{"compound": "titanium indium oxide (TiIn3O6)", "space_group": "No. 146", "method": "MACE-MPA-0 (machine-learned potential)", "bulk modulus [GPa]": 143}